First-principles data

RuTi (Pm-3m), Au on Ru's site by r2SCAN meta-GGA -> Bader charge on Au -1.56 e, local magnetic moment on Au 0 Bohr magnetons, V_rel 3.9 Å3, minimum Au-Ti distance 2.72 Å, minimum Au-Ru distance 3.06 Å